GGA-PBEsol gives Sn on Ag's site at the 1/2⟨110⟩ edge dislocation in Ag [Fm-3m] (Burgers vector 1/2⟨110⟩, line along ⟨112⟩, glide plane (111), one defect per 9.9 Å of line) a distance from Sn to its nearest atom (at the core) of 2.82 Å, a Löwdin charge of Sn (at the core) of -0.96 e, a distance of its best site from the core's centre of 4.8 Å and an excess Voronoi volume of its best site in the clean core of 5.6 %.

GGA-PBEsol gives Mo-site Sn at an edge dislocation with b ∥ ⟨100⟩ in Mo [Im-3m, cubic] (Burgers vector ⟨100⟩, line along ⟨011⟩, glide plane (011), one defect per 8.9 Å of line) a distance from Sn to its nearest atom (at the core) of 2.91 Å, a Löwdin charge of Sn (at the core) of -0.47 e, a distance of its best site from the core's centre of 3.1 Å and an excess Voronoi volume of its best site in the clean core of 18.1 %.

r²SCAN gives Sn on Ga's site at the Ga core of the Frank partial of vacancy type in GaAs [F-43m] (Burgers vector 1/3⟨111⟩, line along ⟨110⟩, fault plane (111), lowest core structure found, one defect per 16.0 Å of line) a distance from Sn to its nearest atom (at the core, charge +1) of 2.57 Å, a Löwdin charge of Sn (at the core, charge +1) of 0.40 e, a distance of its best site from the core's centre (charge +1) of 3.2 Å and an excess Voronoi volume of its best site in the clean core (charge +1) of -2.9 %.